formula  symmetry  system  theory  remark  formation energy relative to that of interstitial O next to a vacancy of Al, vacancy on the 2d Al site [eV]
Cu2Al3  No. 164  O at a vacancy of Cu near Cu on Al's site, single substitution at one Al site, Wyckoff 2d  RPBE  not checked against measurements  -1.25